Computed values

When an O atom (bonded to 4 In; 2.59 Å from the defect) at an O vacancy holding two H (charge 0; as two H on metals; the missing O was bonded to 4 In; nearest metals In at 2.2 Å, In at 2.2 Å, In at 2.3 Å, In at 2.4 Å and Ga at 3.7 Å) in amorphous In-Ga-O with In:Ga = 2:1 is calculated with LAK on r2SCAN geometries (remark: such values missed their lab check; a learned potential made the glass), the C_Q (e²qQ/h) of ¹⁷O is 2.07 MHz.

We ran r²SCAN on an O atom (bonded to 1 Ga and 2 Zn at 1.81 to 1.91 Å) in amorphous Ga-Zn-O with Ga:Zn = 1:1 (quenched structure 6, no defects) (remark: such values missed their lab check; a learned potential made the glass; the sign means little, as η is near 1) and found that its C_Q (e²qQ/h) of ¹⁷O is 4.68 MHz and its EFG asymmetry parameter η is 0.90.

We ran LAK on r2SCAN geometries on an O atom (bonded to 1 In and 3 Zn; 3.22 Å from the defect) at an O vacancy holding two H (charge +2; as one H on metal and a hydroxyl; the missing O was bonded to 1 In and 3 Zn; nearest metals Zn at 1.7 Å, In at 1.9 Å, Zn at 2.2 Å, Zn at 2.7 Å and In at 3.3 Å) in amorphous In-Zn-O with In:Zn = 1:2 (remark: such values missed their lab check; a learned potential made the glass) and found that its C_Q (e²qQ/h) of ¹⁷O is 2.11 MHz.

We ran LAK on r2SCAN geometries on an O atom (bonded to 2 In and 1 Ga; 3.02 Å from the defect) at an O vacancy holding two H (charge +2; as one H on metal and a hydroxyl; the missing O was bonded to 1 In, 2 Ga and 1 Zn; nearest metals Ga at 1.8 Å, Ga at 2.3 Å, In at 2.4 Å, Zn at 2.8 Å and Ga at 3.4 Å) in amorphous mixed oxide of indium, gallium and zinc in the atomic proportions 2:3:1 (remark: such values missed their lab check; a learned potential made the glass; the sign means little, as η is near 1) and found that its C_Q (e²qQ/h) of ¹⁷O is -2.07 MHz.

We ran r²SCAN on an O atom (bonded to 4 In; 3.96 Å from the defect) at interstitial H (charge -1; as H on metal; nearest metals Zn at 1.7 Å, In at 2.1 Å, In at 3.0 Å, Zn at 3.3 Å and In at 3.9 Å) in amorphous In-Zn-O with In:Zn = 2:1 (remark: such values missed their lab check; a learned potential made the glass; usually not the lowest form at this charge) and found that its C_Q (e²qQ/h) of ¹⁷O is 2.30 MHz and its EFG asymmetry parameter η is 0.74.

We ran HSE06 on r2SCAN geometries on an O atom (bonded to 1 In and 2 Ga at 1.83 to 2.18 Å) in amorphous In-Ga-O with In:Ga = 1:5 (quenched structure 3, no defects) (remark: such values missed their lab check; a learned potential made the glass) and found that its C_Q (e²qQ/h) of ¹⁷O is 6.13 MHz.

We ran HSE06 on r2SCAN geometries on an O atom (bonded to 2 In and 2 Ga; to 1 In and 2 Ga without the defect; 2.87 Å from the defect) at interstitial H (charge -1; as a hydroxyl; nearest metals Ga at 2.3 Å, In at 2.5 Å, In at 2.5 Å, In at 2.8 Å and Ga at 3.1 Å) in amorphous In-Ga-O with In:Ga = 1:2 (remark: such values missed their lab check; a learned potential made the glass; metals trap two of the electrons, and in HSE06 such forms are almost never as stable as charge +1; includes a lasting rearrangement of the glass) and found that its C_Q (e²qQ/h) of ¹⁷O is -2.47 MHz.

We ran LAK on r2SCAN geometries on an O atom (of a hydroxyl; neighbours Zn at 1.97 Å (which has 4 O), In at 2.14 Å (6 O); H at 1.004 Å; 1.0 Å from the defect) at interstitial H (charge -1; as a hydroxyl; nearest metals Zn at 2.3 Å, In at 2.5 Å, Zn at 2.6 Å, In at 2.8 Å and In at 2.8 Å) in amorphous In-Ga-Zn oxide (In:Ga:Zn = 2:1:3) (remark: such values missed their lab check; a learned potential made the glass; it may ionize in a larger cell; metals trap two of the electrons, and in HSE06 such forms are almost never as stable as charge +1) and found that its C_Q (e²qQ/h) of ¹⁷O is 5.16 MHz and its EFG asymmetry parameter η is 0.28.

When an O atom (bonded to 4 Zn; 2.83 Å from the defect) at an O vacancy holding one H (charge -1; as H on metal; the missing O was bonded to 4 Zn; nearest metals Zn at 1.8 Å, Zn at 1.8 Å, Zn at 2.0 Å, Zn at 2.2 Å and Ga at 3.1 Å) in amorphous Ga-Zn-O with Ga:Zn = 1:2 is calculated with HSE06 on r2SCAN geometries (remark: such values missed their lab check; a learned potential made the glass; it may ionize in a larger cell; metals trap two of the electrons, and in HSE06 such forms are almost never as stable as charge +1), the C_Q (e²qQ/h) of ¹⁷O is 2.63 MHz.

We ran LAK on r2SCAN geometries on an O atom (bonded to 2 In and 2 Zn; to 3 In and 1 Zn without the defect; 2.53 Å from the defect) at an O vacancy with one H 3.3 Å away (charge -1; as H on metal; the missing O was bonded to 3 In and 1 Zn; the metals nearest to the vacant site are In at 1.7 Å, In at 2.1 Å, In at 2.5 Å, In at 2.7 Å and Zn at 3.7 Å) in amorphous mixed oxide of indium, gallium and zinc in the atomic proportions 3:1:2 (remark: such values missed their lab check; a learned potential made the glass; it may ionize in a larger cell; metals trap two of the electrons, and in HSE06 such forms are almost never as stable as charge +1) and found that its C_Q (e²qQ/h) of ¹⁷O is 2.68 MHz.

We ran HSE06 on r2SCAN geometries on an O atom (bonded to 3 Ga at 1.83 to 1.88 Å) in amorphous mixed oxide of indium, gallium and zinc in the atomic proportions 3:2:1 (quenched structure 8, no defects) (remark: such values missed their lab check; a learned potential made the glass) and found that its C_Q (e²qQ/h) of ¹⁷O is 5.95 MHz.

We ran HSE06 on r2SCAN geometries on an O atom (bonded to 3 Ga at 1.84 to 1.95 Å) in amorphous Ga-Zn-O with Ga:Zn = 5:1 (quenched structure 6, no defects) (remark: such values missed their lab check; a learned potential made the glass) and found that its C_Q (e²qQ/h) of ¹⁷O is 5.77 MHz.

When an O atom (bonded to 3 Ga at 1.85 to 1.94 Å) in amorphous mixed oxide of indium, gallium and zinc in the atomic proportions 1:4:1 (quenched structure 5, no defects) is calculated with HSE06 on r2SCAN geometries (remark: such values missed their lab check; a learned potential made the glass), the C_Q (e²qQ/h) of ¹⁷O is 4.23 MHz.

We ran HSE06 on r2SCAN geometries on an O atom (bonded to 1 Ga and 3 Zn at 1.88 to 2.03 Å) in amorphous Ga-Zn oxide (Ga:Zn = 2:1) (defect-free, quenched sample 4) (remark: such values missed their lab check; a learned potential made the glass) and found that its C_Q (e²qQ/h) of ¹⁷O is 3.42 MHz.

When an O atom (bonded to 4 In at 2.13 to 2.31 Å) in amorphous mixed oxide of indium, gallium and zinc in the atomic proportions 10:1:1 (quenched structure 6, no defects) is calculated with HSE06 on r2SCAN geometries (remark: such values missed their lab check; a learned potential made the glass), the C_Q (e²qQ/h) of ¹⁷O is -1.87 MHz.

When an O atom (bonded to 3 In and 1 Zn at 2.00 to 2.42 Å) in amorphous In-Zn-O with In:Zn = 5:1 (quenched structure 7, no defects) is calculated with r²SCAN (remark: such values missed their lab check; a learned potential made the glass), the C_Q (e²qQ/h) of ¹⁷O is -3.49 MHz and the EFG asymmetry parameter η is 0.83.